At the r2SCAN meta-GGA level, Ti8AlC4 (titanium aluminum carbide) (I4/m) shows a plasma frequency along the a axis of 2.0 eV and a plasma frequency ωp along c of 3.7 eV.